Calculated properties

Calculations on a neutral molybdenum vacancy ($\mathrm{V_{Mo}}$) (site 1 of 2) in Mo$_{2}$Ta$_{3}$ [P4/mmm, tetragonal] (40-atom simulation cell, Ta-rich chemical potentials) with r²SCAN yield a defect formation energy of 3.0 eV.